* Sc4HfAl2 in R-3m, (0001) surface, 21.8 Å film: PBEsol surface energy 1.29 J m-2
* CaMn2SnO6 in R3, cobalt dopant on a manganese site (Co(Mn)) (site 2 of 2), 1 in 8: HSE06 (remark: doubtful: two programs disagree under PBEsol) substitution energy E_sub 0.92 eV
* Cr in Pm-3n: r2SCAN+SOC DOS near E_F (about ±0.4 eV) 0.705 states/eV per atom
* Ca4Tl4S4BrCl3 in R3m: vdW-DF-C09 (remark: doubtful: it includes the strain energy of another functional's geometry) E_f -1.82 eV per atom
* FeCo5 in P4/mmm: HSE06 net magnetization 2.04 Bohr magnetons per atom
* Hf2ZrAl in P4/mmm, neutral antisite hafnium on the zirconium sublattice (Hf(Zr)), 32-atom cell, from the pure elements: r2SCAN+SOC (remark: doubtful: it includes the strain energy of another functional's geometry) formation energy 0.08 eV
* YPt6Ga in P4/mmm: r2SCAN+SOC DOS near E_F (about ±0.4 eV) 0.589 states/eV per atom
* BaAg2GeSeTe3 in P1, neutral Ag vacancy (site 1 of 2), 32-atom cell: PBEsol average outward relaxation of the first-neighbor shell around the defect -0.365 Å, displacement d_max of the most displaced host atom 1.250 Å
* TaVO5 in Pmc21, neutral copper interstitial defect (Cu(i)), 28-atom cell: r2SCAN computed largest gap near E_F 0.558 eV, computed occupied-unoccupied gap 0.000 eV
* Ta6AuSb in P-4m2: SevenNet-l3i5 (machine-learned potential) cell volume per atom 18.4 Å³ per atom
* Sr2YSbO6 (11-20) in R-3, 8.8 Å film: vdW-DF2 CBM depth below vacuum 3.40 eV
* BaSrLi2Bi2Te6 in Pm: SOGGA electron effective mass m* 0.19 m0
* TaS2 in R-3m, Sb substituting for Ta, 1 in 8: BEEF-vdW substitution energy E_sub 3.34 eV
* HP2-SiS2 in P21/c, iron dopant on a silicon site (Fe(Si)) (site 2 of 3), 1 in 12: LDA cell spin magnetic moment 2 μB, largest atomic spin magnetic moment 1.469 μB
* ordered InP0.25As0.75 in Pmn21: PET-MAD-S 1.6 (machine-learned potential) bulk modulus B_0 58 GPa
* Au3CuSn3 in R-3: r2SCAN DOS near E_F (about ±0.4 eV) 0.327 states/eV per atom
* Ti2Nb4Ni9 in Cm: BEEF-vdW DOS near E_F (about ±0.4 eV) 1.001 states/eV per atom
* Ta8Co3NiAl12 in R-3m: EAM (force field) (remark: doubtful: it relaxed to a cell whose proportions differ from the given one's by over 8%) cell volume per atom 16.0 Å³ per atom
* Sc3GeN in P4/mbm, (100) surface, 12.2 Å film: r2SCAN surface energy 1.41 J m-2
* ordered Cs0.75K0.25Cl in Cmmm: PBEsol computed largest gap near E_F 4.768 eV, computed occupied-unoccupied gap 4.768 eV
* Ge4N4SO in Cm: SevenNet-0 (machine-learned potential) arithmetic mean of the Voigt and Reuss shear moduli 46.29 GPa, polycrystalline Young's modulus (Hill) 114.1 GPa, highest phonon frequency at q = 0 for the cell used in the calculation 818.8 1/cm, mixing energy relative to Ge2N2O and Ge2N2S in the Cmc21 structure 9.455 meV/atom, ν (Hill average) 0.233, isotropic aggregate V_P 5.518 km s⁻¹
* ZrTi2SnS8 in P3m1: HSE06+D3(BJ) computed largest gap near E_F 1.152 eV, computed occupied-unoccupied gap 1.152 eV
* Pb4SnSeTe4 (11-20) in R-3m, 4.5 Å film: PET-OMat-S (machine-learned potential) surface energy 0.15 J m-2
* 4Ha-NbSe2, arsenic dopant on a selenium site (As(Se)) (site 4 of 4), 1 in 24: BEEF-vdW DOS near E_F (about ±0.4 eV) 0.769 states/eV per atom
* ferroelectric LiTaO3, cobalt dopant on a tantalum site (Co(Ta)), 1 in 8: B1WC (remark: doubtful) computed largest gap near E_F 1.535 eV, computed occupied-unoccupied gap 1.535 eV [expt.: undoped LiTaO3 (R3c): band gap 4.7 eV]
* B2NP in Pmn21, (100) surface, 12.9 Å film: r2SCAN computed E_g 1.37 eV
* Sr3Ag2 in R-3, neutral missing strontium atom (v(Sr)) (14-fold site), 30-atom cell: r2SCAN DOS near E_F (about ±0.4 eV) 0.681 states/eV per atom
* CaPdSn in P31m, Cu substituting for Pd (next to 6 Ca and 3 Sn), 1 in 9: r2SCAN substitution energy E_sub 1.27 eV
* ordered GaSe0.75S0.25 in Pmc21, nanosheet, 1 layer: r2SCAN+D4 cleaving energy 0.24 J m-2
* TiIrCoSi (110) in F-43m, 10.4 Å film: LDA (remark: not the ground state) net magnetization 0.15 Bohr magnetons per atom
* Zr2TiSi2 (100) in P4/mbm, 6.8 Å film: HISS DOS near E_F (about ±0.2 eV) 0.861 states/eV per atom
* Rh2In2Sn, slab model of the (10-10) surface, about 8 Å thick (on the ordered crystal's own axes), with Al for the outermost In: PBEsol work function Φ 4.58 eV